{"formula": "BaAuSn3", "sg": "I4mm", "case": "cadmium substituting for gold (Cd(Au)), 1 out of 5", "xc": "PBEsol", "remark": "doubtful", "energy of substitution [eV]": 0.88}
{"formula": "CoGe2", "sg": "Fm-3m", "xc": "SOGGA11", "average volume per atom [Å³ per atom]": 15.5}